crystal  case  method  ∠Cp–Hf–Cp [degrees]
gaseous HfCp2Cl2⁻  doublet, anion of: dichlorobis(cyclopentadienyl)hafnium  ωB97X-D3(BJ)  134